Calculated properties

Q: What does MACE-MPA-0 (machine-learned potential) give for the lanthanum nickel platinum silicide La4Ni3PtSi4 in C2, monoclinic?
A: The ΔHf is -0.8 eV per atom.

Task: estimate the PBEsol result for the Nb-Ir-Co compound Nb2IrCo5 in Amm2, orthorhombic.
Answer: ΔHf -0.3 eV per atom

Q: What does PET-OMAD-S (machine-learned potential) give for Sn4CGe3 in P3m1?
A: The ΔHf is 0.4 eV per atom.

Q: What does HSE06 give for Mo2Cu in I4/mmm (remark: doubtful: it includes the strain energy of another functional's geometry)?
A: The ΔHf is 0.4 eV per atom.

Task: estimate the LDA result for Mg2Zn2SnGeO8 in C2/m, monoclinic (remark: doubtful: it includes the strain energy of another functional's geometry).
Answer: ΔHf -2.3 eV per atom

Task: estimate the TPSS result for the Sc-Cu compound ScCu5 in F-43m, cubic (remark: doubtful: it includes the strain energy of another functional's geometry).
Answer: ΔHf -0.1 eV per atom

Q: What does PET-OMat-S (machine-learned potential) give for Ba4PI5 in C2/m, monoclinic?
A: The ΔHf is -1.7 eV per atom.

Q: What does TM give for the Pt-Fe compound PtFe2 in Fm-3m, cubic?
A: The ΔHf is 0.5 eV per atom.

Q: What does r2SCAN+D4 give for AgBiO2 in C2/m (remark: doubtful: it includes the strain energy of another functional's geometry)?
A: The ΔHf is -0.8 eV per atom.

Task: estimate the HSE06 result for tetragonal lanthanum orthovanadate in I4_1/amd, tetragonal.
Answer: ΔHf -3.2 eV per atom

Task: estimate the vdW-DF-cx result for In4NSb3 in Pmm2.
Answer: ΔHf 0.1 eV per atom

Task: estimate the LDA result for the calcium zinc oxide CaZn2O3 in P6_3mc, hexagonal (remark: doubtful: it includes the strain energy of another functional's geometry).
Answer: ΔHf -2.2 eV per atom